Ti2TaV3C4 in C2; r²SCAN; V/N: 11.5 Å3/atom
K2TaNbO6 in Imm2, +2% biaxial strain in the (010) plane; GGA-PBEsol; V/N: 13.1 Å3/atom
Cs4SiGeS6 in Cm; r²SCAN; V/N: 34.3 Å3/atom
SnGeSi in C2/m, (100)-plane biaxial strain: -2.4%; PET-OMAD-S (machine-learned potential); V/N: 24.5 Å3/atom
InGa2AlN2Sb2 in Pm; r²SCAN; V/N: 20.1 Å3/atom
TaWNbRu in F-43m; r²SCAN; V/N: 16.2 Å3/atom
TaVGe in Imma; N12; V/N: 14.7 Å3/atom
CaAuAs in P63mc; MS-B86bl (remark: doubtful); V/N: 22.9 Å3/atom
BaAgGe in P4/nmm; WC; V/N: 27.0 Å3/atom
BaAg2GaGe in I-4m2; r²SCAN; V/N: 23.9 Å3/atom
HfTeSe2S2 in P-1; PET-MAD-S 1.6+D3(BJ) (machine-learned potential); V/N: 25.1 Å3/atom
Zr3MoN4 in Pmm2; r²SCAN; V/N: 11.5 Å3/atom
MgScV2N in P4/mmm; PET-MAD-S 1.6 (machine-learned potential); V/N: 14.3 Å3/atom
HfTiWN3 in I4mm; r²SCAN; V/N: 10.6 Å3/atom
YCoP2 in I-4m2; r²SCAN; V/N: 16.4 Å3/atom
ScRhNiCu in F-43m; PET-OMat-S (machine-learned potential); V/N: 14.1 Å3/atom
La4Ag2O in I4/mmm; GGA-PBEsol; V/N: 26.4 Å3/atom
Mn2RhIn in F-43m; r²SCAN (remark: not the ground state); V/N: 15.9 Å3/atom
YAlPAs in Cc; HSE; V/N: 22.2 Å3/atom
Ni2AuCd in P4/mmm, -0.5% uniaxial strain parallel to [100]; BEEF-vdW; V/N: 15.1 Å3/atom
Ag5Cu3 in P4/mmm, +0.75% uniaxial strain parallel to [110]; GGA-PBEsol; V/N: 14.7 Å3/atom
LaPt2Al in R-3m; GGA-PBEsol; V/N: 20.3 Å3/atom
Zr4N in Pm-3m; r²SCAN; V/N: 19.0 Å3/atom
CaNb2Ir2 in I4/mmm; r2SCAN-L; V/N: 20.8 Å3/atom